According to DFT-PBE, monoclinic Sn₃HfO₈ (space group Pm, #6) (ε = +1.6% along [100], all other strain components zero) has a strain energy E_s of 0.165 meV atom⁻¹ and a longitudinal stress in uniaxial tension (+) or compression (−) of 0.171 GPa.
According to DFT-PBE, rhombohedral ZnHgS₂ (space group R3m, #160) (under biaxial strain of +2% in the (0001) plane) has a strain energy E_s of 5.288 meV atom⁻¹ and a ⟨σ_∥⟩ (tension positive) of 1.885 GPa.
According to PET-MAD-S 1.6+D3(BJ) (machine-learned potential), a two-dimensional (2D) nanosheet of aluminum trichloride (biaxial in-plane strain ε = -2%) has a strain energy E_s of 5.981 meV atom⁻¹ and a mean in-plane 2D stress (positive = tensile) of -1.309 N/m.
According to SevenNet-0 (machine-learned potential), trigonal WHfN (space group P31m, #157) (under biaxial strain of +2.4% in the (112̄0) plane) has a strain energy E_s of 14.64 meV atom⁻¹ and a ⟨σ_∥⟩ (tension positive) of 6.860 GPa.